Computed values

Compound  Space group  Case  Method  Remark  Result
Ga-doped monoclinic Hf0.25Zr0.75O2 (P21/c) with Ga on 6.25% of cation sites and charge-compensating vacancies on 1.56% of O sites  -  zero stress, one Zr23Hf7Ga2O63 special quasirandom structure (SQS)  LDA  not checked against measurements  mean optical permittivity 5.15
a single Zr adatom on Au(111)  -  -  transition-state theory on RPBE with r2SCAN+rVV10's prefactor  the same calculation in r2SCAN+rVV10 missed its lab check on barriers; the adatom is metastable, as it's lower once it enters or rearranges the surface; the prefactor is assumed, and may be tenfold off  rate per path of exchange with a surface atom (25 °C) 1.9e+11 s⁻¹
hexagonal La2O3(0001) hydroxylated to 10.0 OH groups per nm²  -  band of the bend of OH bonded to three La (the highest in wavenumber of 4 such; one mode per cell) at the reacting site after the step O-H* + O-HfCl3* → (O)2HfCl2* + HCl (earlier: HfCl4 binds at O-H and loses Cl as HCl), in-plane cell area of 1.2 nm²  r2SCAN+rVV10  such values missed their lab check in r2SCAN+rVV10; one of several forms of this termination; the product may have lower forms  harmonic wavenumber 849 cm-1; harmonic wavenumber with D in place of H 619 cm-1
cristobalite-like GeSe2  I-42d  Sc on Ge's site  r2SCAN+rVV10 with HSE06 band edges  less sure for a partly filled d or f shell; this method missed its lab check  transition level above valence band (+1/-1) 0.44 eV; transition level below conduction band (+1/-1) 1.94 eV